DFT results

When the (101) surface of Y5RhPd4 [P4/mmm] (13.5 Å film) is calculated with r²SCAN, the calculated bandgap is 0.0 eV.